wurtzite GaN co-doped with Zn (4.17% of cation sites) and Zr (4.17% of cation sites), σ = 0, monodomain, single SQS configuration, Ga44Zn2Zr2N48
functional: r2SCAN
remark: not checked against measurements
piezoelectric constant e33: 0.85 C/m²
piezoelectric constant e31: -0.42 C/m²
piezoelectric constant e15: -0.28 C/m²
piezoelectric constant e31,f of a clamped film: -0.65 C/m²

polar orthorhombic (Pca21) ZrO2 with Nd on 12.5% of the cation sites and compensating vacancies on 3.12% of the O sites, stress-free, one quasi-random Zr28Nd4O62 cell, single domain, axis 1 the long one and 3 along the polarization as counted from fluorite
functional: PBEsol
remark: not checked against measurements; the polar phase is strongly distorted
piezoelectric constant e33: 0.20 C/m²
piezoelectric constant e31: 0.35 C/m²
piezoelectric constant e32: -0.47 C/m²
piezoelectric constant e15: 0.26 C/m²
piezoelectric constant e24: 0.96 C/m²

polar orthorhombic (Pca21) ZrO2 with Sr on 3.12% of the cation sites and compensating vacancies on 1.56% of the O sites, (111) film at -2% biaxial strain, one quasi-random Zr31SrO63 cell, single domain, axis 1 the long one and 3 along the polarization as counted from fluorite
functional: PBEsol
remark: not checked against measurements
piezoelectric constant e33: -2.17 C/m²
piezoelectric constant e31: -1.13 C/m²
piezoelectric constant e32: -2.15 C/m²
piezoelectric constant e15: -0.16 C/m²
piezoelectric constant e24: 0.73 C/m²

wurtzite Al0.67Sc0.33N alloyed with Lu at 4.17% of the cation sites, σ = 0, monodomain, single SQS configuration, Al30Sc16Lu2N48
functional: HSE06
remark: not checked against measurements
piezoelectric constant e33: 2.64 C/m²
piezoelectric constant e31: -0.74 C/m²
piezoelectric constant e15: -0.22 C/m²
piezoelectric constant e31,f of a clamped film: -2.57 C/m²

wurtzite AlN co-doped with Zn (8.33% of cation sites) and Hf (8.33% of cation sites), film orientation (0001), +1% biaxial strain, single quasi-random Al40Zn4Hf4N48 supercell, mono-domain
functional: r2SCAN
remark: not checked against measurements
piezoelectric constant e33: 1.91 C/m²
piezoelectric constant e31: -0.57 C/m²
piezoelectric constant e15: -0.22 C/m²
piezoelectric constant e31,f of a clamped film: -1.29 C/m²

wurtzite Al0.67Sc0.33N alloyed with La at 8.33% of the cation sites, film orientation (0001), 0% biaxial strain, single quasi-random Al28Sc16La4N48 supercell, mono-domain
functional: LDA
remark: not checked against measurements
piezoelectric constant e33: 2.66 C/m²
piezoelectric constant e31: -0.68 C/m²
piezoelectric constant e15: -0.46 C/m²
piezoelectric constant e31,f of a clamped film: -2.35 C/m²

wurtzite Al0.75Sc0.25N with O on 6.25% of the anion sites and compensating vacancies on 2.08% of the cation sites, (0001) film at +1% biaxial strain, one quasi-random Al35Sc12N45O3 cell, single domain
functional: PBEsol
remark: not checked against measurements
piezoelectric constant e33: 2.43 C/m²
piezoelectric constant e31: -0.64 C/m²
piezoelectric constant e15: -0.21 C/m²
piezoelectric constant e31,f of a clamped film: -2.05 C/m²

wurtzite AlN with Er on 4.17% of the cation sites, stress-free, one quasi-random Al46Er2N48 cell, single domain
functional: HSE06
remark: not checked against measurements
piezoelectric constant e33: 1.60 C/m²
piezoelectric constant e31: -0.62 C/m²
piezoelectric constant e15: -0.34 C/m²
piezoelectric constant e31,f of a clamped film: -1.14 C/m²